[r2SCAN meta-GGA] tetragonal HfPd6Te [P4/mmm]: real part ε1 of the complex permittivity for 633 nm light = 11, ε″(633 nm) = 20
[r2SCAN meta-GGA] cubic Ga3Ge [Fm-3m]: real part ε1 of the complex permittivity for 633 nm light = -67, ε″(633 nm) = 23
[r2SCAN meta-GGA] tetragonal FeCo2CuN [P4/mmm]: real part ε1 of the complex permittivity for 633 nm light = 5.2, ε″(633 nm) = 16
[r2SCAN meta-GGA] orthorhombic LaCuZn2 [Cmcm]: real part ε1 of the complex permittivity for 633 nm light = -4.1, ε″(633 nm) = 31
[r2SCAN+rVV10] trigonal YMg2Sb2 [P-3m1]: real part ε1 of the complex permittivity for 633 nm light = 10, ε″(633 nm) = 5.0
[r2SCAN meta-GGA] orthorhombic SrY2AgAu2In3 [Amm2]: real part ε1 of the complex permittivity for 633 nm light = -6.4, ε″(633 nm) = 20
[r2SCAN meta-GGA] hexagonal TaCrSi [P-62m]: real part ε1 of the complex permittivity for 633 nm light = 7.9, ε″(633 nm) = 30
[r2SCAN+rVV10] monoclinic Sn6TeSe3S2 [C2/m]: real part ε1 of the complex permittivity for 633 nm light = 16, ε″(633 nm) = 24
[r2SCAN meta-GGA] orthorhombic Hf3Rh4Cu [Pmmm]: real part ε1 of the complex permittivity for 633 nm light = 11, ε″(633 nm) = 21
[r2SCAN meta-GGA] monoclinic In5Al [Cm]: real part ε1 of the complex permittivity for 633 nm light = -40, ε″(633 nm) = 21
[r2SCAN meta-GGA] orthorhombic La2Ru5B4 [Fmmm]: real part ε1 of the complex permittivity for 633 nm light = 4.1, ε″(633 nm) = 14
[r2SCAN meta-GGA] tetragonal Ni4IrPt5 [P4/mmm]: real part ε1 of the complex permittivity for 633 nm light = -19, ε″(633 nm) = 24
[r2SCAN meta-GGA] hexagonal Y5Si3H [P6_3/mcm]: real part ε1 of the complex permittivity for 633 nm light = 8.1, ε″(633 nm) = 14
[r2SCAN meta-GGA] tetragonal Rh2HfAl [I4/mmm]: real part ε1 of the complex permittivity for 633 nm light = 6.0, ε″(633 nm) = 19
[r2SCAN meta-GGA] Mg4PdAu5 [P4/mmm]: real part ε1 of the complex permittivity for 633 nm light = -20, ε″(633 nm) = 13
[r2SCAN meta-GGA] ZnAlSn [P4/nmm]: real part ε1 of the complex permittivity for 633 nm light = -48, ε″(633 nm) = 32